Computed values

HfO2/SiO2 on Si0.5Ge0.5(001) strained to Si, added P atom (bonded to 1 O at 1.66 Å, 1 Si at 2.29 Å and 1 Ge at 2.34 Å; 0.5 Å into the Si0.5Ge0.5 from the Si0.5Ge0.5/SiO2 interface at the channel's upper face) at a Si dangling bond (backed by one Ge, one O and one Si) with P in place of the Si (charge 0; 0.5 Å into the Si0.5Ge0.5 from the Si0.5Ge0.5/SiO2 interface at the channel's upper face) in a stack
functional: HSE06
remark: one small model of the interface; the alloy is an ordered stand-in
ground-state IAO charge of P: 0.36 e